BaAgSbSe3 in P21/m | DFT (PBEsol) | shear modulus (Hill average): 20.90 GPa | Young's modulus (Hill average): 53.33 GPa | Poisson's ratio (Hill average): 0.276 | longitudinal speed of sound in a polycrystal: 3.311 km/s | transverse speed of sound in a polycrystal: 1.842 km/s
TiIrGa₅ in P4/mmm | PET-OMat-S (machine-learned potential) | shear modulus (Hill average): 37.76 GPa | Young's modulus (Hill average): 101.0 GPa | elastic constant C11: 166.4 GPa | elastic constant C12: 58.81 GPa | elastic constant C13: 80.66 GPa | elastic constant C33: 159.8 GPa
TaNbCl₆Br₂ in C2 | rev-vdW-DF2 | shear modulus (Hill average): 9.49 GPa | Young's modulus (Hill average): 24.28 GPa | highest zone-centre vibration of the computed cell: 373.2 cm⁻¹ | energy of mixing from NbCl3Br and TaCl3Br in the C2/m structure: -2.460 meV/atom | Poisson's ratio (Hill average): 0.279
Si₂Ge₃C₃ in Cm | GFN1-xTB (tight binding) | shear modulus (Hill average): 75.07 GPa | Young's modulus (Hill average): 189.6 GPa | Poisson's ratio (Hill average): 0.263 | Vickers hardness (empirical estimate): 11.34 GPa | longitudinal speed of sound in a polycrystal: 7.278 km/s | transverse speed of sound in a polycrystal: 4.128 km/s
Ag₂SnTe₃ in Fdd2 | PET-OMat-S (machine-learned potential) | shear modulus (Hill average): 10.56 GPa | Young's modulus (Hill average): 28.77 GPa | Poisson's ratio (Hill average): 0.362 | longitudinal speed of sound in a polycrystal: 2.915 km/s | transverse speed of sound in a polycrystal: 1.354 km/s | elastic Debye temperature: 139.5 K
Ni₄Co₈Pd₃Pt in P3m1 | PET-OMat-S (machine-learned potential) | shear modulus (Hill average): 84.33 GPa | Young's modulus (Hill average): 220.3 GPa | elastic constant C11: 322.6 GPa | elastic constant C12: 145.2 GPa | elastic constant C13: 107.5 GPa | elastic constant C33: 340.3 GPa
Ru₂Co₄NiPtAl₈ in I4/mmm | PET-OMat-S (machine-learned potential) | shear modulus (Hill average): 97.79 GPa | Young's modulus (Hill average): 247.9 GPa | highest zone-centre vibration of the computed cell: 439.0 cm⁻¹ | energy of mixing from RuCo2NiAl4 and RuCo2PtAl4 in the P4/mmm structure: -0.622 meV/atom | Poisson's ratio (Hill average): 0.268 | longitudinal speed of sound in a polycrystal: 6.425 km/s
AlB₂P₂Sb in P3m1 | HSE06 hybrid DFT | shear modulus (Hill average): 82.51 GPa | Young's modulus (Hill average): 198.6 GPa | elastic constant C11: 222.9 GPa | elastic constant C12: 50.92 GPa | elastic constant C13: 46.43 GPa | elastic constant C33: 273.6 GPa
Ce₄TeSe₃Cl₄ in I4mm | SevenNet-l3i5 (machine-learned potential) | shear modulus (Hill average): 24.41 GPa | Young's modulus (Hill average): 63.67 GPa | highest zone-centre vibration of the computed cell: 261.5 cm⁻¹ | energy of mixing from CeTeCl and CeSeCl in the P4/nmm structure: 15.34 meV/atom | Poisson's ratio (Hill average): 0.304 | longitudinal speed of sound in a polycrystal: 3.864 km/s
Hg₂Zn₃Te₅ in R3m | PET-OMAD-S (machine-learned potential) | shear modulus (Hill average): 16.56 GPa | Young's modulus (Hill average): 44.28 GPa | elastic constant C11: 69.86 GPa | elastic constant C12: 32.69 GPa | elastic constant C13: 30.61 GPa | elastic constant C33: 79.24 GPa
Mn₅PtC₂ in Immm | r2SCAN meta-GGA (remark: doubtful: the cell is unstable against strain in DFT) | shear modulus (Hill average): 83.20 GPa | Young's modulus (Hill average): 199.3 GPa | Poisson's ratio (Hill average): 0.198 | longitudinal speed of sound in a polycrystal: 4.981 km/s | transverse speed of sound in a polycrystal: 3.057 km/s | elastic Debye temperature: 444.9 K
MnWIr₆ in P6̄m2 | PET-OMat-S (machine-learned potential) (remark: not the ground state) | shear modulus (Hill average): 151.8 GPa | Young's modulus (Hill average): 386.3 GPa | highest zone-centre vibration of the computed cell: 204.2 cm⁻¹ | energy of mixing from WIr3 and MnIr3 in the P63/mmc structure: -1.426 meV/atom | Poisson's ratio (Hill average): 0.273 | longitudinal speed of sound in a polycrystal: 4.913 km/s
InBiTe in Pnma | MACE-MPA-0+D3(BJ) (machine-learned potential) (remark: doubtful: it relaxed to a cell whose proportions differ from the given one's by over 8%) | shear modulus (Hill average): 12.37 GPa | Young's modulus (Hill average): 31.55 GPa | Poisson's ratio (Hill average): 0.275
Sn3CuAg2 in R-3c | PET-MAD-S 1.6 (machine-learned potential) | shear modulus (Hill average): 9.54 GPa | Young's modulus (Hill average): 27.39 GPa | highest zone-centre vibration of the computed cell: 200.4 cm⁻¹ | energy of mixing from SnCu and SnAg in the P63/mmc structure: 25.61 meV/atom | Poisson's ratio (Hill average): 0.435
Cs₄Cl₃Br in I4/mmm | MACE-MPA-0 (machine-learned potential) | shear modulus (Hill average): 5.41 GPa | Young's modulus (Hill average): 14.23 GPa | elastic constant C11: 25.85 GPa | elastic constant C12: 6.21 GPa | elastic constant C13: 6.25 GPa | elastic constant C33: 26.24 GPa
Sc₄Ta₂BC₃ in P1 | PET-OMat-S (machine-learned potential) | shear modulus (Hill average): 86.90 GPa | Young's modulus (Hill average): 209.8 GPa | highest zone-centre vibration of the computed cell: 653.5 cm⁻¹ | energy of mixing from Sc2TaC2 and Sc2TaB2 in the C2/c structure: 1.052 meV/atom | Poisson's ratio (Hill average): 0.207 | longitudinal speed of sound in a polycrystal: 6.034 km/s
Zn₃Sb₂O₆ in P2₁/c | DFT (PBEsol) | shear modulus (Hill average): 17.73 GPa | Young's modulus (Hill average): 41.96 GPa | highest zone-centre vibration of the computed cell: 697.5 cm⁻¹ | Poisson's ratio (Hill average): 0.184 | longitudinal speed of sound in a polycrystal: 2.980 km/s | transverse speed of sound in a polycrystal: 1.855 km/s
Cs₂InBr₂Cl₃ in Fmm2 | DFT (PBEsol) | shear modulus (Hill average): 3.46 GPa | Young's modulus (Hill average): 9.24 GPa | highest zone-centre vibration of the computed cell: 304.1 cm⁻¹ | energy of mixing from Cs2InCl5 and Cs2InBr5 in the I4mm structure: 3.267 meV/atom | Poisson's ratio (Hill average): 0.334 | longitudinal speed of sound in a polycrystal: 1.965 km/s
SnGeSe2S2 in P1 | SevenNet-l3i5+D3(BJ) (machine-learned potential) | shear modulus (Hill average): 8.30 GPa | Young's modulus (Hill average): 20.63 GPa | highest zone-centre vibration of the computed cell: 381.1 cm⁻¹ | energy of mixing from GeSeS and SnSeS in the Pc structure: 0.170 meV/atom | Poisson's ratio (Hill average): 0.242
CoCu₂Al in R3m | PET-OMat-S (machine-learned potential) | shear modulus (Hill average): 50.53 GPa | Young's modulus (Hill average): 134.8 GPa | elastic constant C11: 213.3 GPa | elastic constant C12: 100.7 GPa | elastic constant C13: 84.55 GPa | elastic constant C33: 252.0 GPa
Co₂AlSi in Fm3̄m | PET-OMat-S (machine-learned potential) | shear modulus (Hill average): 77.53 GPa | Young's modulus (Hill average): 205.7 GPa | elastic constant C11: 256.5 GPa | elastic constant C12: 167.7 GPa | elastic constant C44: 112.6 GPa | Poisson's ratio (Hill average): 0.326
Hf₂Ir₆B in Fm3̄m | MACE-MPA-0 (machine-learned potential) | shear modulus (Hill average): 143.9 GPa | Young's modulus (Hill average): 371.9 GPa | elastic constant C11: 478.5 GPa | elastic constant C12: 207.0 GPa | elastic constant C44: 149.7 GPa | highest zone-centre vibration of the computed cell: 640.2 cm⁻¹
Ca2ZnNAs in P4/mmm | PET-OMAD-S (machine-learned potential) | shear modulus (Hill average): 52.81 GPa | Young's modulus (Hill average): 128.1 GPa | elastic constant C11: 146.4 GPa | elastic constant C12: 13.89 GPa | elastic constant C13: 48.60 GPa | elastic constant C33: 164.9 GPa
Sc₅Co₄Pd in P4/mmm | MACE-MPA-0 (machine-learned potential) | shear modulus (Hill average): 51.62 GPa | Young's modulus (Hill average): 135.2 GPa | elastic constant C11: 211.4 GPa | elastic constant C12: 66.08 GPa | elastic constant C13: 81.50 GPa | elastic constant C33: 187.0 GPa